Relaxed structures from a DFT study of Hf on Si's site at the perfect 60° dislocation in Si (Fd-3m)

They can include metastable forms and reference structures, such as a clean host or a free molecule. Learned potentials proposed many of the starting structures, and made any amorphous part.

The defect in the dipole's cell (HfSi575, charge +1), relaxed in r2SCAN:
576
Lattice="18.2425 -18.9558 -1.0481 21.6862 18.9558 0.6063 0 0 15.3992" pbc="T T T"
Si 25.963 0.383 -0.253
Si 23.816 -0.43 -0.184
Si 17.626 -2.761 -0.065
Si 19.82 -16.2 0.012
Si 22.106 -15.402 0.024
Si 22.262 -5.931 0.048
Si 15.475 -3.597 0.004
Si 22.104 -3.565 -0.035
Si 24.322 -2.762 -0.014
Si 15.473 -15.433 0.066
Si 15.637 -13.082 0.136
Si 22.274 -13.034 0.073
Si 17.842 -12.252 0.09
Si 24.549 -12.27 0.112
Si 17.891 -9.891 0.108
Si 24.596 -9.876 0.109
Si 20.102 -9.087 0.082
Si 13.5 -6.834 0.145
Si 20.049 -6.723 0.05
Si 26.845 -6.65 0.122
Si 15.642 -5.95 0.085
Si 29.105 -3.293 0.134
Si 11.298 -3.175 0.142
Si 13.541 -9.152 0.176
Si 26.852 -9.075 0.168
Si 29.095 -5.75 0.184
Si 11.342 -9.885 0.346
Si 10.891 -0.927 0.33
Si 31.544 -2.607 0.374
Si 9.13 -6.141 0.48
Si 38.792 -0.423 0.518
Si 32.209 -0.283 0.472
Si 34.495 0.396 0.541
Si 6.915 -6.786 0.602
Si 9.145 -3.856 0.591
Si 34.94 2.731 0.729
Si 4.992 -2.743 0.757
Si 30.811 3.833 0.894
Si 33.03 6.764 0.886
Si 5.434 -0.408 0.971
Si 7.709 0.314 1.039
Si 1.142 0.413 0.976
Si 30.815 6.12 1.018
Si 8.4 2.622 1.134
Si 28.604 9.863 1.135
Si 10.842 3.293 1.34
Si 10.842 5.746 1.295
Si 26.463 6.776 1.297
Si 13.088 9.063 1.314
Si 26.412 9.107 1.282
Si 24.303 13.068 1.345
Si 28.688 3.087 1.368
Si 24.492 3.56 1.441
Si 17.678 5.913 1.428
Si 24.311 5.917 1.369
Si 13.095 6.637 1.358
Si 19.891 6.708 1.422
Si 19.838 9.073 1.397
Si 15.343 9.866 1.374
Si 22.05 9.875 1.369
Si 22.098 12.237 1.394
Si 15.389 12.262 1.376
Si 17.664 13.024 1.415
Si 24.46 15.421 1.421
Si 15.623 2.727 1.491
Si 22.327 2.741 1.518
Si 17.833 3.547 1.507
Si 17.83 15.393 1.468
Si 20.116 16.189 1.478
Si 13.973 -0.455 1.672
Si 20.534 -0.417 1.715
Si 16.113 0.389 1.658
Si 22.714 0.399 1.727
Si 29.235 0.788 1.657
Si 27.24 -0.321 1.79
Si 18.754 -15.401 1.948
Si 18.754 -3.568 1.877
Si 25.549 -3.507 1.948
Si 14.376 -2.805 1.922
Si 20.94 -2.763 1.866
Si 16.516 -16.238 1.972
Si 18.93 -13.04 2.005
Si 21.169 -12.239 1.998
Si 21.221 -9.871 2.007
Si 16.801 -9.094 2.038
Si 23.459 -9.083 2.024
Si 16.74 -6.741 2.011
Si 23.422 -6.703 1.986
Si 18.924 -5.928 1.967
Si 25.658 -5.89 2.025
Si 12.363 -3.905 2.047
Si 27.802 -2.639 2.01
Si 14.591 -12.254 2.072
Si 14.618 -9.919 2.098
Si 27.977 -9.92 2.112
Si 30.231 -6.615 2.135
Si 12.437 -6.187 2.122
Si 10.239 -9.162 2.306
Si 32.521 -5.876 2.253
Si 32.647 -3.489 2.294
Si 10.231 -6.862 2.368
Si 34.993 -2.76 2.359
Si 5.867 -5.963 2.548
Si 8.126 -2.949 2.549
Si 35.51 -0.431 2.456
Si 37.775 0.378 2.466
Si 31.389 0.692 2.455
Si 5.94 -3.636 2.651
Si 33.988 3.632 2.681
Si 10.844 -0.894 2.774
Si 31.786 2.969 2.784
Si 34.075 5.957 2.785
Si 2.187 -0.395 2.902
Si 4.476 0.408 2.939
Si 8.566 -0.666 2.96
Si 4.953 2.744 2.997
Si 29.718 6.832 2.98
Si 29.699 9.133 3.037
Si 7.3 3.467 3.061
Si 7.422 5.858 3.094
Si 27.555 6.038 3.225
Si 9.711 6.6 3.198
Si 11.965 9.906 3.221
Si 25.318 9.919 3.202
Si 25.35 12.251 3.249
Si 12.148 2.627 3.32
Si 27.636 3.711 3.348
Si 14.286 5.879 3.303
Si 21.013 5.914 3.349
Si 16.521 6.694 3.34
Si 23.202 6.717 3.296
Si 16.482 9.074 3.307
Si 23.143 9.074 3.281
Si 18.721 9.861 3.321
Si 18.772 12.23 3.336
Si 21.013 13.03 3.329
Si 18.999 2.748 3.449
Si 25.555 2.777 3.4
Si 14.396 3.496 3.379
Si 21.188 3.555 3.427
Si 21.19 15.391 3.393
Si 23.432 16.224 3.372
Si 12.688 0.309 3.5
Si 17.219 -0.422 3.624
Si 19.384 0.4 3.613
Si 23.9 -0.404 3.68
Si 26.06 0.467 3.661
Si 15.486 -3.599 3.849
Si 22.106 -3.559 3.813
Si 17.634 -2.765 3.792
Si 24.322 -2.748 3.837
Si 19.822 -16.198 3.864
Si 15.477 -15.431 3.911
Si 22.104 -15.395 3.873
Si 22.274 -13.029 3.922
Si 17.847 -12.252 3.94
Si 20.104 -9.086 3.931
Si 20.051 -6.721 3.897
Si 15.643 -5.954 3.94
Si 22.264 -5.926 3.897
Si 11.221 -2.993 3.854
Si 15.639 -13.076 3.979
Si 24.547 -12.266 3.96
Si 17.892 -9.89 3.957
Si 24.596 -9.873 3.958
Si 26.852 -9.076 4.017
Si 13.514 -6.869 4.05
Si 26.845 -6.651 3.974
Si 29.1 -5.767 4.038
Si 29.096 -3.32 3.994
Si 13.548 -9.179 4.055
Si 11.342 -9.9 4.2
Si 31.532 -2.652 4.218
Si 9.139 -6.092 4.318
Si 6.924 -6.751 4.445
Si 9.137 -3.795 4.415
Si 38.808 -0.431 4.381
Si 32.183 -0.342 4.356
Si 34.482 0.399 4.386
Si 5.015 -2.745 4.622
Si 34.938 2.737 4.579
Si 33.022 6.748 4.74
Si 1.134 0.416 4.826
Si 30.809 3.794 4.777
Si 5.532 -0.419 4.862
Si 30.807 6.09 4.867
Si 7.877 0.293 4.977
Si 8.433 2.628 4.995
Si 28.601 9.898 4.98
Si 26.425 6.86 5.107
Si 26.396 9.171 5.113
Si 10.858 3.3 5.2
Si 10.849 5.75 5.15
Si 24.298 5.94 5.223
Si 13.1 6.638 5.209
Si 13.091 9.063 5.166
Si 19.837 9.074 5.246
Si 15.347 9.861 5.227
Si 22.051 9.876 5.214
Si 22.099 12.239 5.243
Si 15.394 12.253 5.232
Si 24.308 13.065 5.196
Si 15.611 2.728 5.335
Si 28.725 2.97 5.291
Si 24.446 3.584 5.308
Si 17.674 5.911 5.277
Si 19.888 6.708 5.27
Si 17.668 13.015 5.268
Si 17.839 15.381 5.324
Si 24.473 15.421 5.28
Si 20.12 16.183 5.331
Si 22.298 2.75 5.371
Si 17.828 3.543 5.353
Si 13.838 -0.499 5.493
Si 16.004 0.379 5.49
Si 22.699 0.406 5.544
Si 20.537 -0.416 5.551
Si 18.758 -3.571 5.73
Si 20.941 -2.762 5.715
Si 27.251 -0.326 5.65
Si 16.518 -16.234 5.822
Si 18.757 -15.403 5.801
Si 23.418 -6.706 5.837
Si 18.931 -5.93 5.817
Si 12.29 -3.734 5.809
Si 25.541 -3.51 5.796
Si 14.377 -2.806 5.76
Si 18.931 -13.041 5.857
Si 14.6 -12.273 5.926
Si 21.17 -12.241 5.851
Si 21.22 -9.872 5.858
Si 16.805 -9.095 5.888
Si 23.458 -9.085 5.874
Si 16.747 -6.74 5.862
Si 12.389 -6.058 5.937
Si 25.653 -5.892 5.877
Si 27.79 -2.643 5.858
Si 14.633 -9.947 5.957
Si 27.977 -9.917 5.963
Si 30.234 -6.619 5.992
Si 10.243 -9.139 6.145
Si 32.523 -5.879 6.105
Si 10.223 -6.837 6.206
Si 32.648 -3.492 6.152
Si 34.995 -2.762 6.207
Si 35.502 -0.43 6.306
Si 37.774 0.381 6.316
Si 31.381 0.657 6.294
Si 5.883 -5.951 6.404
Si 8.188 -2.945 6.422
Si 29.093 0.88 6.395
Si 5.985 -3.623 6.515
Si 34.006 3.628 6.543
Si 31.818 2.945 6.643
Si 34.079 5.953 6.635
Si 2.164 -0.396 6.741
Si 4.434 0.417 6.753
Si 4.949 2.748 6.841
Si 29.71 6.86 6.809
Si 8.769 -0.721 6.917
Si 7.298 3.481 6.902
Si 7.42 5.867 6.94
Si 29.703 9.158 6.873
Si 27.504 6.182 7.03
Si 9.71 6.606 7.047
Si 27.571 3.899 7.076
Si 23.194 6.733 7.149
Si 23.141 9.088 7.134
Si 11.966 9.904 7.073
Si 25.319 9.93 7.062
Si 25.36 12.262 7.105
Si 12.154 2.597 7.179
Si 25.562 2.792 7.229
Si 14.397 3.487 7.234
Si 14.286 5.872 7.156
Si 21.01 5.919 7.201
Si 16.521 6.689 7.193
Si 16.482 9.07 7.161
Si 18.721 9.857 7.174
Si 18.771 12.226 7.192
Si 21.011 13.025 7.181
Si 21.183 15.386 7.247
Si 23.42 16.22 7.219
Si 18.988 2.749 7.3
Si 21.171 3.559 7.281
Si 17.205 -0.419 7.437
Si 12.754 0.284 7.424
Si 19.376 0.399 7.439
Si 23.814 -0.404 7.502
Si 25.955 0.439 7.469
Si 17.624 -2.76 7.634
Si 19.821 -16.202 7.72
Si 22.106 -15.403 7.728
Si 20.049 -6.722 7.749
Si 22.261 -5.926 7.748
Si 15.474 -3.595 7.703
Si 22.103 -3.561 7.662
Si 24.312 -2.739 7.682
Si 15.488 -15.434 7.768
Si 15.642 -13.082 7.837
Si 22.275 -13.034 7.775
Si 17.846 -12.251 7.79
Si 24.549 -12.271 7.813
Si 17.893 -9.891 7.807
Si 24.595 -9.876 7.81
Si 20.103 -9.086 7.782
Si 13.501 -6.829 7.844
Si 26.844 -6.649 7.824
Si 15.643 -5.948 7.784
Si 29.096 -3.306 7.842
Si 11.3 -3.171 7.841
Si 13.544 -9.147 7.874
Si 26.852 -9.075 7.868
Si 29.097 -5.76 7.888
Si 11.345 -9.875 8.042
Si 10.893 -0.923 8.03
Si 31.537 -2.634 8.069
Si 9.131 -6.134 8.18
Si 38.792 -0.426 8.248
Si 32.214 -0.323 8.218
Si 34.495 0.395 8.25
Si 6.915 -6.774 8.301
Si 9.146 -3.85 8.29
Si 34.959 2.729 8.432
Si 4.993 -2.745 8.459
Si 30.799 3.856 8.588
Si 33.031 6.776 8.579
Si 5.435 -0.409 8.673
Si 7.709 0.313 8.74
Si 1.143 0.409 8.691
Si 30.815 6.139 8.693
Si 8.401 2.622 8.834
Si 28.598 9.878 8.833
Si 29.034 0.934 8.855
Si 28.633 3.188 8.977
Si 10.844 3.292 9.04
Si 10.843 5.745 8.996
Si 26.417 6.861 8.981
Si 13.09 9.059 9.017
Si 26.389 9.169 8.98
Si 24.305 13.065 9.049
Si 24.445 3.587 9.138
Si 17.679 5.914 9.13
Si 24.29 5.942 9.071
Si 13.097 6.634 9.059
Si 19.892 6.71 9.125
Si 19.839 9.073 9.099
Si 15.346 9.862 9.08
Si 22.051 9.877 9.07
Si 22.098 12.237 9.096
Si 15.391 12.257 9.089
Si 17.666 13.02 9.123
Si 24.461 15.417 9.124
Si 15.624 2.728 9.192
Si 22.296 2.751 9.217
Si 17.834 3.548 9.21
Si 17.83 15.389 9.185
Si 20.116 16.186 9.187
Si 13.975 -0.452 9.373
Si 20.511 -0.416 9.405
Si 27.172 -0.297 9.413
Si 16.114 0.391 9.36
Si 22.677 0.406 9.4
Si 18.752 -3.569 9.576
Si 25.542 -3.497 9.64
Si 14.378 -2.802 9.623
Si 20.936 -2.761 9.563
Si 16.507 -16.24 9.684
Si 18.748 -15.403 9.654
Si 18.927 -13.042 9.707
Si 21.166 -12.24 9.7
Si 21.22 -9.871 9.707
Si 16.798 -9.097 9.737
Si 23.458 -9.082 9.723
Si 16.738 -6.744 9.711
Si 23.42 -6.701 9.685
Si 18.922 -5.929 9.665
Si 25.654 -5.883 9.724
Si 12.364 -3.902 9.746
Si 27.783 -2.607 9.695
Si 14.581 -12.261 9.767
Si 14.615 -9.924 9.796
Si 27.975 -9.921 9.812
Si 30.228 -6.621 9.84
Si 12.44 -6.183 9.821
Si 10.244 -9.152 10.003
Si 32.514 -5.87 9.96
Si 32.624 -3.478 10.015
Si 31.132 0.712 10.029
Si 10.234 -6.855 10.066
Si 34.972 -2.754 10.066
Si 8.128 -2.948 10.25
Si 35.446 -0.417 10.198
Si 37.735 0.381 10.183
Si 5.868 -5.962 10.252
Si 5.942 -3.636 10.353
Si 31.77 2.939 10.442
Si 33.971 3.613 10.366
Si 10.846 -0.893 10.475
Si 34.063 5.944 10.473
Si 2.195 -0.399 10.61
Si 4.48 0.406 10.642
Si 8.568 -0.666 10.661
Si 4.955 2.743 10.699
Si 29.724 6.848 10.661
Si 29.704 9.146 10.729
Si 7.301 3.466 10.762
Si 7.422 5.857 10.794
Si 27.592 3.84 10.944
Si 27.531 6.135 10.879
Si 9.71 6.6 10.897
Si 11.964 9.902 10.921
Si 25.315 9.927 10.923
Si 12.15 2.627 11.021
Si 14.288 5.878 11.005
Si 16.523 6.692 11.043
Si 23.197 6.727 11.004
Si 16.484 9.072 11.013
Si 23.14 9.082 10.988
Si 18.723 9.858 11.025
Si 18.775 12.227 11.042
Si 25.349 12.256 10.962
Si 21.016 13.027 11.033
Si 25.552 2.805 11.066
Si 14.398 3.496 11.081
Si 21.184 3.558 11.136
Si 21.012 5.916 11.056
Si 21.192 15.388 11.099
Si 23.436 16.219 11.077
Si 12.69 0.309 11.202
Si 18.998 2.749 11.157
Si 17.223 -0.42 11.328
Si 23.868 -0.396 11.332
Si 19.389 0.401 11.317
Si 26.012 0.476 11.295
Si 15.488 -3.598 11.549
Si 22.108 -3.557 11.509
Si 17.637 -2.764 11.492
Si 24.323 -2.738 11.533
Si 19.82 -16.198 11.565
Si 15.443 -15.438 11.613
Si 22.102 -15.395 11.573
Si 22.272 -13.03 11.622
Si 17.835 -12.256 11.639
Si 20.1 -9.088 11.63
Si 20.049 -6.722 11.595
Si 15.645 -5.952 11.64
Si 22.262 -5.925 11.595
Si 11.222 -2.994 11.555
Si 15.623 -13.083 11.678
Si 24.545 -12.267 11.659
Si 17.887 -9.894 11.656
Si 24.593 -9.876 11.657
Si 26.848 -9.077 11.716
Si 13.517 -6.867 11.749
Si 26.836 -6.654 11.672
Si 29.085 -5.766 11.732
Si 29.076 -3.32 11.679
Si 13.551 -9.177 11.753
Si 11.347 -9.897 11.895
Si 31.48 -2.605 11.917
Si 9.14 -6.094 12.019
Si 6.926 -6.756 12.147
Si 9.138 -3.796 12.116
Si 38.799 -0.429 12.08
Si 31.908 -0.24 12.064
Si 34.306 0.416 12.087
Si 5.018 -2.746 12.325
Si 34.893 2.729 12.283
Si 30.831 3.803 12.429
Si 33.03 6.753 12.431
Si 1.129 0.417 12.523
Si 30.822 6.092 12.538
Si 5.539 -0.421 12.563
Si 7.881 0.292 12.678
Si 8.435 2.628 12.695
Si 28.753 2.892 12.672
Si 28.607 9.891 12.681
Si 26.439 6.843 12.819
Si 26.405 9.159 12.832
Si 10.858 3.3 12.9
Si 10.849 5.75 12.85
Si 24.304 5.941 12.926
Si 13.1 6.638 12.91
Si 13.09 9.063 12.867
Si 15.345 9.864 12.928
Si 22.051 9.875 12.922
Si 22.101 12.237 12.949
Si 15.39 12.259 12.934
Si 24.311 13.062 12.909
Si 15.613 2.726 13.039
Si 24.468 3.587 12.993
Si 17.675 5.908 12.981
Si 19.89 6.705 12.977
Si 19.839 9.071 12.951
Si 17.665 13.019 12.968
Si 17.83 15.386 13.024
Si 24.477 15.418 12.986
Si 20.114 16.185 13.03
Si 22.315 2.752 13.075
Si 17.83 3.54 13.059
Si 13.841 -0.501 13.195
Si 27.186 -0.37 13.175
Si 16.009 0.377 13.194
Si 22.722 0.409 13.235
Si 20.554 -0.414 13.257
Si 18.761 -3.571 13.43
Si 20.946 -2.763 13.414
Si 16.5 -16.235 13.517
Si 18.744 -15.405 13.497
Si 21.163 -12.244 13.549
Si 23.412 -6.713 13.535
Si 18.931 -5.931 13.517
Si 12.29 -3.738 13.51
Si 25.539 -3.52 13.492
Si 14.378 -2.809 13.46
Si 27.774 -2.646 13.544
Si 18.923 -13.044 13.554
Si 14.582 -12.284 13.626
Si 21.215 -9.876 13.557
Si 16.799 -9.099 13.588
Si 23.453 -9.091 13.573
Si 16.746 -6.743 13.562
Si 12.389 -6.063 13.637
Si 25.644 -5.902 13.578
Si 14.626 -9.956 13.657
Si 27.976 -9.915 13.661
Si 30.228 -6.61 13.686
Si 10.246 -9.148 13.844
Si 32.514 -5.858 13.798
Si 32.627 -3.463 13.839
Si 10.223 -6.845 13.906
Si 34.977 -2.749 13.899
Si 35.444 -0.41 13.967
Si 37.737 0.384 13.995
Si 5.885 -5.957 14.107
Si 8.188 -2.948 14.123
Si 31.027 0.663 14.095
Si 5.986 -3.627 14.216
Si 33.942 3.605 14.246
Si 31.745 2.894 14.33
Si 34.059 5.933 14.334
Si 2.169 -0.393 14.433
Si 4.438 0.418 14.449
Si 4.952 2.749 14.539
Si 29.753 6.838 14.504
Si 8.769 -0.723 14.618
Hf 28.469 1.28 14.65
Si 7.299 3.482 14.601
Si 7.42 5.868 14.639
Si 29.706 9.142 14.574
Si 27.66 3.82 14.745
Si 27.564 6.122 14.723
Si 9.709 6.607 14.746
Si 23.146 9.081 14.839
Si 11.964 9.91 14.771
Si 25.33 9.909 14.779
Si 25.366 12.247 14.815
Si 12.152 2.596 14.879
Si 25.597 2.769 14.903
Si 14.394 3.486 14.934
Si 14.284 5.871 14.856
Si 21.018 5.913 14.905
Si 16.518 6.688 14.892
Si 23.205 6.725 14.855
Si 16.48 9.069 14.859
Si 18.719 9.858 14.873
Si 18.77 12.226 14.889
Si 21.01 13.025 14.88
Si 21.183 15.387 14.942
Si 23.42 16.224 14.916
Si 18.999 2.747 15.004
Si 21.186 3.552 14.986
Si 17.216 -0.419 15.141
Si 12.752 0.282 15.123
Si 19.393 0.398 15.146
